First-principles data

Compound & Space group & Method & Energy relative to the P3221 structure [meV/atom] \\
\hline
alpha-quartz SiO₂ & - & MS2 & 0.00 \\
α-quartz GeO₂ & P3₁21, No. 152 & PBE & 0.00 \\